At the WC level, tetragonal AlAuMo in I4mm shows an average volume per atom of 15.7 Å^3/atom.

At the r²SCAN level, orthorhombic Pt3V in Fmmm shows an electronic density of states near the Fermi level (within about 0.4 eV) of 0.851 states/eV per atom, a near-E_F spin polarization of 36.50 % and a max. atomic spin moment m_s of 1.332 μB. In the lab, Pt3V (phase not stated) shows an ordered moment of 1 μB (for V, 1.7 K, atomically ordered).

At the HSE level, Zr2TaNbGe2 in Immm (+3% biaxial strain in the (001) plane) shows a computed energy gap of 0.00 eV.

At the DD-RSH-CAM level, alpha-Li3BN2 (external pressure of 10 GPa) shows a computed energy gap of 5.90 eV.

At the HSE level, tetragonal Cu4NiIr in P4/mmm shows a formation energy from the elements of 0.15 eV per atom.

At the r²SCAN level, rhombohedral Al5In2Sb7 in R3m shows an average volume per atom of 31.0 Å^3/atom.

According to GFN1-xTB (tight binding), tetragonal Ga3P2As in I-4m2 has an average volume per atom of 23.0 Å^3/atom.

According to r²SCAN+D3(BJ), orthorhombic MgK2H3F in Immm ((001) biaxial strain, ε_∥ = +2%, ε_⊥ = 0) (remark: without LO-TO splitting) has a highest phonon wavenumber at q = 0 (without LO–TO splitting) of 1173 cm⁻¹.

At the r²SCAN level, tetragonal ordered Mg0.5Hg0.5Te in I-42d (remark: without LO-TO splitting) shows a highest phonon wavenumber at q = 0 (without LO–TO splitting) of 255 cm⁻¹.

At the optB88-vdW level, rhombohedral ordered Ge0.625Sn0.375 in R3m shows a formation energy from the elements of 0.04 eV per atom.

According to HSE, Sr2NiCu in R3m (on the lattice of Sr2AuCu) has a computed energy gap of 0.00 eV.

At the MACE-MPA-0+D3(BJ) (machine-learned potential) level, hexagonal ZnRbP in P-6m2 shows a softest optical mode frequency at q = 0 (negative if unstable) of 78.71 cm⁻¹.

According to r²SCAN+D3(BJ), orthorhombic LuAt3 in Cmcm has a cell parameter a of 4.024 Å, a b-axis length of 14.24 Å, a unit-cell parameter c of 11.77 Å, a density ρ of 7.924 g/cm3, an average nearest-neighbor distance ⟨d_NN⟩ of 3.098 Å and an avg. distance from Lu to its 6 NNs of 3.099 Å.

According to r²SCAN, tetragonal Al2NbW5 in P-4m2 has an electron-phonon resistivity at 300 K of 25.3 μΩ cm.

According to HSE06+BSE, ZnSiN2 in I-42d (+2.4% biaxial strain in the (001) plane) has a BSE refractive index at 589 nm of 2.330. When ZnSiN2 (Pna21) is measured, the refractive index is 2.205 (film, at 676.4 nm, along c, TE max guided mode, assumed to be n_z).

At the HSEsol level, tetragonal GaIn2Zr in I4/mmm (remark: without LO-TO splitting) shows a highest phonon wavenumber at q = 0 (without LO–TO splitting) of 201 cm⁻¹.

At the GGA-PBEsol level, rhombohedral Pt in R-3m (remark: without LO-TO splitting) shows a highest phonon wavenumber at q = 0 (without LO–TO splitting) of 167 cm⁻¹.

At the HSE level, LN-type TiZnO3 (ε_[1-100] = +1.6%, uniaxial) shows a computed minimum direct energy gap of 4.562 eV. When unstrained TiZnO3 (R-3) is measured, the band gap is 3.1 eV.

At the HSE03 level, cubic CdScLaZn in F-43m shows a computed energy gap of 0.00 eV.

According to HSE, monoclinic ordered IrBiSe0.5S0.5 in P21 has a density ρ of 12.56 g/cm3, an average nearest-neighbor distance ⟨d_NN⟩ of 2.537 Å, a cell parameter a of 6.226 Å, a b-axis length of 6.227 Å, a unit-cell parameter c of 6.228 Å and a cell angle beta (conventional cell) of 90.74 degrees.

According to GGA-PBEsol, ScO in P63/mmc has an average volume per atom of 10.8 Å^3/atom.

At the HSE level, tetragonal Ag5MgSr in I-4m2 (remark: doubtful) shows an electronic density of states near the Fermi level (within about 0.2 eV) of 0.371 states/eV per atom.

At the PET-OMat-S (machine-learned potential) level, trigonal Hg6S5Te in P3m1 shows an average volume per atom of 28.5 Å^3/atom.

At the WC level, cubic ordered Sc3Al0.5Ga0.5N in Fm-3m shows an electronic density of states near the Fermi level (within about 0.4 eV) of 0.446 states/eV per atom.